Simulation summary

crystal, space group, functional, result
ScCu₃Se₃, R3̄, r2SCAN meta-GGA, quadrupole coupling size (Sc) 3.12 MHz; highest NQR line (Sc) 0.669 MHz; field gradient Vzz (Se) 3.25 ×10²¹ V/m²; field gradient's asymmetry (Se) 0.46
Ca2MgNiGa6, P-3m1, r2SCAN meta-GGA, quadrupole coupling size (Mg) 3.95 MHz; highest NQR line (Mg) 1.18 MHz; field gradient Vzz (Ni) 0.45 ×10²¹ V/m²; field gradient's asymmetry (Ni) 0.00; quadrupole coupling size (Ni) 1.76 MHz; highest NQR line (Ni) 0.879 MHz
Co₂LiNaCl₆, C2/c, r2SCAN+U+rVV10, quadrupole coupling size (Li) 0.087 MHz; highest NQR line (Li) 0.044 MHz; field gradient Vzz (Co) -0.89 ×10²¹ V/m²; field gradient's asymmetry (Co) 0.27; quadrupole coupling size (Co) 9.06 MHz; highest NQR line (Co) 1.93 MHz
InRh₂SrGe, P4/nmm, r2SCAN meta-GGA, quadrupole coupling size (In) 66.1 MHz; highest NQR line (In) 11.0 MHz; field gradient Vzz (Ge) -6.18 ×10²¹ V/m²; field gradient's asymmetry (Ge) 0.00; quadrupole coupling size (Ge) 29.3 MHz; highest NQR line (Ge) 4.88 MHz
Pd₂Mg₂Si₃, C2/m, r2SCAN meta-GGA, quadrupole coupling size (Pd) 42.1 MHz; highest NQR line (Pd) 12.4 MHz
ZnRh₄ZrSc₂, R3̄m, r2SCAN meta-GGA, quadrupole coupling size (Zr) 4.07 MHz; highest NQR line (Zr) 1.22 MHz; field gradient Vzz (Zn) -0.08 ×10²¹ V/m²; field gradient's asymmetry (Zn) 0.00; quadrupole coupling size (Zn) 0.227 MHz; highest NQR line (Zn) 0.068 MHz
InNi₉La₂, Cmmm, r2SCAN meta-GGA, quadrupole coupling size (In) 284 MHz; highest NQR line (In) 45.5 MHz
InHg₂CsBr₈, P1̄, r2SCAN+rVV10, quadrupole coupling size (In) 318 MHz; highest NQR line (In) 53.0 MHz
pyrope (Al₂Mg₃Si₃O₁₂), -, r2SCAN meta-GGA, quadrupole coupling size (Al) 0.988 MHz; highest NQR line (Al) 0.296 MHz; field gradient Vzz (Si) -1.96 ×10²¹ V/m²; field gradient's asymmetry (Si) 0.00; field gradient Vzz (O) 5.63 ×10²¹ V/m²; field gradient's asymmetry (O) 0.35
LaTl₃Sb₂Te₆, C2/m, r2SCAN+rVV10, quadrupole coupling size (Sb) 39.6 MHz; highest NQR line (Sb) 11.7 MHz
Lu2Co(SO4)2(TeO3)2, P-1, r2SCAN+U, quadrupole coupling size (Co) 107 MHz; highest NQR line (Co) 22.5 MHz; field gradient Vzz (Te) -49.1 ×10²¹ V/m²; field gradient's asymmetry (Te) 0.16; field gradient Vzz (S) 0.72 ×10²¹ V/m²; field gradient's asymmetry (S) 0.94
CsAsSe3, P21, r2SCAN+rVV10, quadrupole coupling size (As) 153 MHz; highest NQR line (As) 77.8 MHz
InPt₂Ti₂, P4/mbm, r2SCAN meta-GGA, quadrupole coupling size (In) 130 MHz; highest NQR line (In) 21.7 MHz
Hf2NbTe, P4/mmm, r2SCAN meta-GGA, quadrupole coupling size (Nb) 132 MHz; highest NQR line (Nb) 21.9 MHz; field gradient Vzz (Te) 18.4 ×10²¹ V/m²; field gradient's asymmetry (Te) 0.00
Al₂CoMn, P4/mmm, r2SCAN meta-GGA, quadrupole coupling size (Co) 35.5 MHz; highest NQR line (Co) 7.60 MHz; field gradient Vzz (Al) 0.46 ×10²¹ V/m²; field gradient's asymmetry (Al) 0.58; quadrupole coupling size (Al) 1.62 MHz; highest NQR line (Al) 0.459 MHz
Ni₄V₄NbP₄, I4/m, r2SCAN meta-GGA, quadrupole coupling size (V) 2.35 MHz; highest NQR line (V) 0.503 MHz; field gradient Vzz (Ni) -2.39 ×10²¹ V/m²; field gradient's asymmetry (Ni) 0.55; quadrupole coupling size (Ni) 9.38 MHz; highest NQR line (Ni) 4.92 MHz
TiBaGe₂O₇, C2, r2SCAN meta-GGA, quadrupole coupling size (Ti) 40.0 MHz; highest NQR line (Ti) 8.51 MHz; field gradient Vzz (Ge) -9.26 ×10²¹ V/m²; field gradient's asymmetry (Ge) 0.61; quadrupole coupling size (Ge) 43.9 MHz; highest NQR line (Ge) 7.09 MHz
LiSO₃Br, C2/m, r2SCAN+rVV10, quadrupole coupling size (S) 5.49 MHz; highest NQR line (S) 2.79 MHz; field gradient Vzz (Br) 77.8 ×10²¹ V/m²; field gradient's asymmetry (Br) 0.03; quadrupole coupling size (Br) 581 MHz; highest NQR line (Br) 291 MHz
Al₂La₂GeS₈, Cmc2₁, r2SCAN meta-GGA, quadrupole coupling size (Al) 4.07 MHz; highest NQR line (Al) 1.16 MHz; field gradient Vzz (Ge) 4.67 ×10²¹ V/m²; field gradient's asymmetry (Ge) 0.72; quadrupole coupling size (Ge) 22.1 MHz; highest NQR line (Ge) 3.53 MHz
C₂₄H₂₇N₃O₈SZn, P1, r2SCAN+rVV10, quadrupole coupling size (S) 6.18 MHz; highest NQR line (S) 3.10 MHz
C₄H₁₀Cl₂N₂NiO₂, P2₁/c, r2SCAN+rVV10, quadrupole coupling size (Ni) 11.8 MHz; highest NQR line (Ni) 6.02 MHz; field gradient Vzz (O) -14.5 ×10²¹ V/m²; field gradient's asymmetry (O) 0.62; quadrupole coupling size (O) 8.98 MHz; highest NQR line (O) 2.53 MHz
ZrZn2Ga, P4/mmm, r2SCAN meta-GGA, quadrupole coupling size (Zn) 14.4 MHz; highest NQR line (Zn) 4.28 MHz; field gradient Vzz (Ga) 9.91 ×10²¹ V/m²; field gradient's asymmetry (Ga) 0.00; quadrupole coupling size (Ga) 41.0 MHz; highest NQR line (Ga) 20.5 MHz
CsLiPu2S4, Cmcm, r2SCAN+rVV10, quadrupole coupling size (Li) 0.070 MHz; highest NQR line (Li) 0.036 MHz
RuCoMn₆, Cmmm, r2SCAN meta-GGA, quadrupole coupling size (Ru) 8.81 MHz; highest NQR line (Ru) 2.64 MHz